Computed values

The (201) surface of ScCoSi (Pnma) was studied in r2SCAN+rVV10, where its surface energy equals 2.1 J/m2. A (0 1 0)-oriented surface of Ag1 Bi1 Pd3 (P2_1/m, monoclinic) was studied in r2SCAN+rVV10, where its surface energy equals 1.3 J/m2. Within r2SCAN meta-GGA, the (10-11) surface of Sc2MgN (P63/mmc) is found to have a surface energy of 1.3 J/m2. Within r2SCAN+rVV10, a (2 0 1)-oriented surface of Sn3 Te4 Tl1 (Cmmm, orthorhombic) is found to have a surface energy of 0.3 J/m2. A (1 2 -1)-oriented surface of Ba1 F7 Mg1 Sc1 (P2_1/c, monoclinic) was studied in r2SCAN+U, where its surface energy equals 0.6 J/m2. A (1 1 0)-oriented surface of Ga2 Ge1 S1 (I-42d, tetragonal) was studied in r2SCAN meta-GGA, where its surface energy equals 0.7 J/m2. Within r2SCAN meta-GGA, a (11-23)-oriented surface of B3 Mo1 (R-3m, rhombohedral) is found to have a surface energy of 2.8 J/m2. A (1 3 0)-oriented surface of Cd1 In4 S1 Sb4 (I-4, tetragonal) was studied in r2SCAN+rVV10, where its surface energy equals 0.6 J/m2.